* interstitial hydrogen in amorphous indium gallium zinc oxide (In:Ga:Zn = 10:1:1), number of atoms: 177, sample index: 1: DFT (r2SCAN) (remark: a learned potential made the glass; not checked against measurements; the RPA puts such levels lower in energy) conduction band minimum minus the (+1/-1) transition level from the lowest formation energy over sites in each charge state (only the hydride included for -1) -1.47 eV